When C<sub>24</sub>H<sub>22</sub>ClNO<sub>3</sub> (space group P1) is calculated with r2SCAN+rVV10, the n-type DOS effective mass is 15 m₀, the CB effective density of states at 300 K is 1.5e+21 cm⁻³, the energy distance from the lowest conduction band to the next is 0.91 eV, the m<sub>h</sub>* is 34 m₀, the m<sub>dh</sub>* is 14 m₀ and the N<sub>v</sub> at 300 K is 1.4e+21 cm⁻³. When V<sub>3</sub>O<sub>5</sub>F (space group Pc) is calculated with r2SCAN+U, the E<sub>form</sub> is -2.61 eV per atom. We ran r2SCAN meta-GGA on Sc4Fe3Al16 (space group P4/mmm) and found that its mean Bader effective charge Q<sub>B</sub> of Sc is 1.37 e, its mean Bader effective charge Q<sub>B</sub> of Fe is -3.53 e and its mean Bader effective charge Q<sub>B</sub> of Al is 0.32 e. We ran r2SCAN+rVV10 on Fr<sub>2</sub>PbCl<sub>6</sub> (space group Fm-3m) and found that its Fr-site V<sub>zz</sub> is 0.00 ×10²¹ V/m², its Pb-site V<sub>zz</sub> is 0.00 ×10²¹ V/m², its Cl-site V<sub>zz</sub> is 18.0 ×10²¹ V/m², its η<sub>Q</sub>(Cl) is 0.00, its Cl NQCC (absolute value) is 35.6 MHz and its highest NQR transition frequency for Cl is 17.8 MHz. We ran r2SCAN meta-GGA on Y<sub>4</sub>PtSe<sub>3</sub> (space group I4/mmm) and found that its Im ε<sub>inter</sub> at ħω = 0.5 eV is 45, its Im ε<sub>inter</sub> at ħω = 0.75 eV is 16, its Im ε<sub>inter</sub> at ħω = 1 eV is 11, its Im ε<sub>inter</sub> at ħω = 1.25 eV is 7.6, its Im ε<sub>inter</sub> at ħω = 1.5 eV is 7.3 and its Im ε<sub>inter</sub> at ħω = 2 eV is 7.0. When LaPd2SnBi (space group P4/nmm) is calculated with r2SCAN meta-GGA, the 5s orbital population per Sn atom (occupied states) is 1.4, the occupied Sn 5s band center relative to the Fermi level is -7.80 eV, the 5p orbital population per Sn atom (occupied states) is 2.7, the occupied Sn 5p band center relative to the Fermi level is -3.11 eV, the 6s orbital population per Bi atom (occupied states) is 1.6 and the occupied Bi 6s band center relative to the Fermi level is -11.53 eV. We ran r2SCAN+U shifted to the HSE06 gap on Ba<sub>3</sub>Fe<sub>2</sub>TeO<sub>9</sub> (space group P6<sub>3</sub>mc) and found that its ordinary-ray index of refraction at a wavelength of 589 nm is 2.13 and its refractive index at 589 nm for light polarized along c is 2.09. We ran r2SCAN meta-GGA on Mg6Ga8Al (space group R-3) and found that its 4s orbital population per Ga atom (occupied states) is 1.4, its occupied Ga 4s band center relative to the Fermi level is -5.94 eV, its 4p orbital population per Ga atom (occupied states) is 2.5, its occupied Ga 4p band center relative to the Fermi level is -3.16 eV, its 3p orbital population per Al atom (occupied states) is 2.4 and its occupied Al 3p band center relative to the Fermi level is -2.97 eV. We ran r2SCAN meta-GGA on Sc<sub>2</sub>MgIn<sub>9</sub> (space group P4/mmm) (remark: elastically unstable) and found that its crystal density is 6.87 g/cm3. When CaCo<sub>4</sub>Ga<sub>8</sub> (space group I4/mmm) is calculated with r2SCAN meta-GGA, the Ca-site V<sub>zz</sub> is 2.49 ×10²¹ V/m², the η<sub>Q</sub>(Ca) is 0.00, the Ca NQCC (absolute value) is 2.46 MHz, the highest NQR transition frequency for Ca is 0.527 MHz, the Co-site V<sub>zz</sub> is 1.81 ×10²¹ V/m² and the η<sub>Q</sub>(Co) is 0.14. We ran r2SCAN meta-GGA on cubic LaAlO3 (space group Pm-3m) and found that its effective mass of electrons is 0.59 m₀. We ran r2SCAN+U shifted to the HSE06 gap on Rb<sub>2</sub>BaFeO<sub>4</sub> (space group I-4) and found that its ordinary-ray index of refraction at a wavelength of 589 nm is 2.02 and its refractive index at 589 nm for light polarized along c is 1.78. We ran r2SCAN meta-GGA on La2MgZn4Al3 (space group P-4m2) and found that its shear modulus G is 47.2 GPa, its E is 116 GPa, its Poisson's ratio ν is 0.23, its crystal density is 5.19 g/cm3, its bulk modulus is 70.2 GPa and its universal anisotropy factor A<sub>U</sub> is 0.20. When YMg<sub>3</sub>Rh (space group P2<sub>1</sub>/m) is calculated with r2SCAN meta-GGA, the spectral width of the hyperbolic regime is 0.00 eV and the average imaginary part of the interband relative permittivity (800–2500 nm) is 48. We ran r2SCAN meta-GGA on η-Mo<sub>3</sub>Co<sub>3</sub>N and found that its PDOS(E<sub>F</sub>) of molybdenum 4d orbitals per eV per atom of Mo is 0.56, its PDOS(E<sub>F</sub>) of cobalt 3d orbitals per eV per atom of Co is 0.84 and its PDOS(E<sub>F</sub>) of nitrogen 2p orbitals per eV per atom of N is 0.085. When Rb2AsBr5 (space group I4mm) is calculated with r2SCAN+rVV10 shifted to the HSE06 gap, the optical absorption edge at 1 μm⁻¹ (direct transitions only) is 3.60 eV, the calculated absorption threshold measured from the band-gap energy is 0.27 eV, the optical absorption edge at 10 μm⁻¹ (direct transitions only) is 3.64 eV, the coefficient of direct absorption for 589 nm light is 0.00 per μm and the ideal solar conversion efficiency of a 0.5 micron thick PV cell without phonon-assisted absorption is 0.8 %.